Within hybrid DFT (HSE06), monoclinic Al4 O12 Sc1 Y3 in Pm, #6 is found to have a mean separation ⟨d⟩ between scandium and its 8 closest neighbors of 2.306 Å and a mean separation ⟨d⟩ between yttrium and its 8 closest neighbors of 2.382 Å.
monoclinic Al5 Co2 Ir4 Ni2 Sc3 in Pm, #6 was studied in DFT (r2SCAN), where its mean separation ⟨d⟩ between scandium and its 8 closest neighbors equals 2.654 Å and its mean separation ⟨d⟩ between aluminum and its 8 closest neighbors equals 2.616 Å.